Calculated properties

r2SCAN run on La4NS3Cl3 in P63mc (remark: signs depend on the cell's orientation) finished: piezoelectric strain coefficient d15 = 8.2 pC/N, piezoelectric strain coefficient d31 = 1.9 pC/N, piezoelectric strain coefficient d33 = -4.3 pC/N
r2SCAN+rVV10 and r2SCAN run on Sr2P7I in #198 (remark: signs depend on the cell's orientation) finished: piezoelectric strain coefficient d14 = 11.9 pC/N
r2SCAN+rVV10 and r2SCAN run on BaSrMgSbP in Cmc21 (remark: signs depend on the cell's orientation) finished: piezoelectric strain coefficient d15 = -0.7 pC/N, piezoelectric strain coefficient d24 = 25.0 pC/N, piezoelectric strain coefficient d31 = -5.7 pC/N, piezoelectric strain coefficient d32 = 14.8 pC/N, piezoelectric strain coefficient d33 = -5.3 pC/N
r2SCAN run on Zn3BeSe4 in P-43m (remark: signs depend on the cell's orientation) finished: piezoelectric strain coefficient d14 = -0.9 pC/N
r2SCAN run on Hf2ON2 in #1 (remark: signs depend on the cell's orientation) finished: piezoelectric strain coefficient d21 = 0.1 pC/N, piezoelectric strain coefficient d22 = 0.1 pC/N, piezoelectric strain coefficient d23 = -0.3 pC/N, piezoelectric strain coefficient d24 = -0.3 pC/N, piezoelectric strain coefficient d25 = 0.1 pC/N, piezoelectric strain coefficient d26 = -0.6 pC/N
r2SCAN run on Na3ReO5 in #152 (remark: signs depend on the cell's orientation) finished: piezoelectric strain coefficient d11 = 7.5 pC/N, piezoelectric strain coefficient d14 = -4.9 pC/N
r2SCAN+rVV10 and r2SCAN run on ordered Mg0.5Cd0.5Te0.25Se0.75 in #5 (remark: signs depend on the cell's orientation) finished: piezoelectric strain coefficient d14 = -4.7 pC/N, piezoelectric strain coefficient d16 = 6.8 pC/N, piezoelectric strain coefficient d21 = 4.3 pC/N, piezoelectric strain coefficient d22 = -0.9 pC/N, piezoelectric strain coefficient d23 = -3.2 pC/N, piezoelectric strain coefficient d25 = -5.8 pC/N
r2SCAN+U and HSE06 run on MgCrP2O7 in #5 (remark: signs depend on the cell's orientation) finished: piezoelectric strain coefficient d34 = 10.2 pC/N, piezoelectric strain coefficient d36 = -6.4 pC/N
r2SCAN+rVV10 and r2SCAN run on CuGaSnSe4 in #82 (remark: signs depend on the cell's orientation) finished: piezoelectric strain coefficient d14 = -4.2 pC/N, piezoelectric strain coefficient d15 = 3.5 pC/N, piezoelectric strain coefficient d31 = 1.6 pC/N, piezoelectric strain coefficient d36 = -3.7 pC/N
r2SCAN+U run on Ca2W3O8 in Cm (remark: signs depend on the cell's orientation) finished: piezoelectric strain coefficient d31 = -1.9 pC/N, piezoelectric strain coefficient d32 = -0.6 pC/N, piezoelectric strain coefficient d33 = 3.1 pC/N, piezoelectric strain coefficient d35 = 7.4 pC/N
r2SCAN+rVV10 and r2SCAN run on BaAg2SiSe3S in #1 (remark: signs depend on the cell's orientation) finished: piezoelectric strain coefficient d21 = -3.2 pC/N, piezoelectric strain coefficient d22 = 5.0 pC/N, piezoelectric strain coefficient d23 = -0.6 pC/N, piezoelectric strain coefficient d24 = -2.8 pC/N, piezoelectric strain coefficient d25 = 0.1 pC/N, piezoelectric strain coefficient d26 = 2.5 pC/N
r2SCAN run on La2MgZnSe5 in #36 (remark: signs depend on the cell's orientation) finished: piezoelectric strain coefficient d15 = 0.7 pC/N, piezoelectric strain coefficient d24 = 4.4 pC/N, piezoelectric strain coefficient d31 = -0.4 pC/N, piezoelectric strain coefficient d32 = 3.9 pC/N, piezoelectric strain coefficient d33 = -0.6 pC/N
r2SCAN run on MgZnS2 in Cm (remark: signs depend on the cell's orientation) finished: piezoelectric strain coefficient d31 = -3.9 pC/N, piezoelectric strain coefficient d32 = 1.2 pC/N, piezoelectric strain coefficient d33 = 2.8 pC/N, piezoelectric strain coefficient d35 = -0.4 pC/N
r2SCAN run on svyatoslavite (CaAl2Si2O8) (remark: signs depend on the cell's orientation) finished: piezoelectric strain coefficient d14 = 0.8 pC/N, piezoelectric strain coefficient d16 = -1.9 pC/N, piezoelectric strain coefficient d21 = -4.2 pC/N, piezoelectric strain coefficient d22 = 3.3 pC/N, piezoelectric strain coefficient d23 = 0.1 pC/N, piezoelectric strain coefficient d25 = 0.0 pC/N
r2SCAN+rVV10 and r2SCAN run on ordered CdTe0.25Se0.25S0.5 in #121 (remark: signs depend on the cell's orientation) finished: piezoelectric strain coefficient d14 = 10.7 pC/N, piezoelectric strain coefficient d36 = 10.1 pC/N
r2SCAN run on Li2ZnGeO4 in Pmn21 (remark: signs depend on the cell's orientation) finished: piezoelectric strain coefficient d15 = 7.9 pC/N, piezoelectric strain coefficient d24 = 7.3 pC/N, piezoelectric strain coefficient d31 = 2.8 pC/N, piezoelectric strain coefficient d32 = 5.1 pC/N, piezoelectric strain coefficient d33 = -8.3 pC/N
r2SCAN+U and PBEsol+U run on TmFeO3 in P63cm (remark: signs depend on the cell's orientation) finished: piezoelectric strain coefficient d15 = 0.7 pC/N, piezoelectric strain coefficient d31 = 0.2 pC/N, piezoelectric strain coefficient d33 = -0.5 pC/N
r2SCAN+U and HSE06 run on RbV5S8 in #8 (remark: signs depend on the cell's orientation) finished: piezoelectric strain coefficient d31 = 1.4 pC/N, piezoelectric strain coefficient d32 = -0.1 pC/N, piezoelectric strain coefficient d33 = -0.5 pC/N, piezoelectric strain coefficient d34 = -1.2 pC/N, piezoelectric strain coefficient d35 = 2.5 pC/N, piezoelectric strain coefficient d36 = 2.9 pC/N
r2SCAN+rVV10 and HSE06 run on Mg4MnSe5 in #82 (remark: signs depend on the cell's orientation) finished: piezoelectric strain coefficient d14 = 7.3 pC/N, piezoelectric strain coefficient d15 = 5.5 pC/N, piezoelectric strain coefficient d31 = 2.7 pC/N, piezoelectric strain coefficient d36 = 7.3 pC/N
r2SCAN+rVV10 and r2SCAN run on ordered Ba0.5Sr0.5Te0.5S0.5 in #160 (remark: signs depend on the cell's orientation) finished: piezoelectric strain coefficient d15 = 1.6 pC/N, piezoelectric strain coefficient d22 = -1.3 pC/N, piezoelectric strain coefficient d31 = 1.3 pC/N, piezoelectric strain coefficient d33 = -1.4 pC/N
r2SCAN run on Zn3BeO4 in #31 (remark: signs depend on the cell's orientation) finished: piezoelectric strain coefficient d15 = 8.2 pC/N, piezoelectric strain coefficient d24 = 8.8 pC/N, piezoelectric strain coefficient d31 = 3.6 pC/N, piezoelectric strain coefficient d32 = 3.7 pC/N, piezoelectric strain coefficient d33 = -6.8 pC/N
r2SCAN+rVV10 and r2SCAN run on AgZnInTe3 in Cm (remark: signs depend on the cell's orientation) finished: piezoelectric strain coefficient d31 = -0.6 pC/N, piezoelectric strain coefficient d32 = 0.7 pC/N, piezoelectric strain coefficient d33 = -0.6 pC/N, piezoelectric strain coefficient d35 = -1.6 pC/N
r2SCAN run on ordered CuIn0.5Al0.5S2 in #121 (remark: signs depend on the cell's orientation) finished: piezoelectric strain coefficient d14 = -6.2 pC/N, piezoelectric strain coefficient d36 = -2.7 pC/N
r2SCAN run on Lu15YO24 in C2 (remark: signs depend on the cell's orientation) finished: piezoelectric strain coefficient d34 = 0.0 pC/N, piezoelectric strain coefficient d36 = -0.1 pC/N